Simulation summary

[DFT (r2SCAN)] ScPd2Ge3 (I4/mmm, tetragonal): DOS(E_F) = 0.44 per eV per atom
[DFT (r2SCAN)] Pt2In3 (P-3m1, trigonal): DOS(E_F) = 0.20 per eV per atom
[DFT (r2SCAN)] Lu3NiRh2 (P4/mmm, tetragonal): DOS(E_F) = 0.45 per eV per atom
[DFT (r2SCAN)] Au7Zn2 (P-3m1, trigonal): DOS(E_F) = 0.28 per eV per atom
[DFT (r2SCAN)] IrPtB (P2_1/m, monoclinic): DOS(E_F) = 0.35 per eV per atom
[r2SCAN+U] MgCr7(SO4)12 (P1): DOS(E_F) = 0.22 per eV per atom
[DFT (r2SCAN)] Rh3InC (Pm-3m, cubic): DOS(E_F) = 0.17 per eV per atom
[DFT (r2SCAN)] AuGaGe (P63mc): DOS(E_F) = 0.25 per eV per atom
[DFT (r2SCAN)] VFe4Ga (Cmmm, orthorhombic): DOS(E_F) = 0.63 per eV per atom
[DFT (r2SCAN)] Sc2ZrRh3Si3 (Amm2, orthorhombic): DOS(E_F) = 0.48 per eV per atom
[r2SCAN+rVV10] CuPt-ordered InSb0.5As0.5: DOS(E_F) = 0.011 per eV per atom
[DFT (r2SCAN)] Pt3Ga5Si (C2/c): DOS(E_F) = 0.37 per eV per atom
[DFT (r2SCAN)] Ta4Nb3 (R-3m, rhombohedral): DOS(E_F) = 1.24 per eV per atom
[DFT (r2SCAN)] FeRh4Zn2In (P4/mmm, tetragonal): DOS(E_F) = 0.35 per eV per atom
[DFT (r2SCAN)] SrMgNiZn2 (Imm2): DOS(E_F) = 0.53 per eV per atom
[DFT (r2SCAN)] Sc6CAs2 (P21/c): DOS(E_F) = 0.57 per eV per atom